{"compound": "AuSb", "space_group": "Cmcm", "method": "DFT (PBEsol)", "compression modulus [GPa]": 56}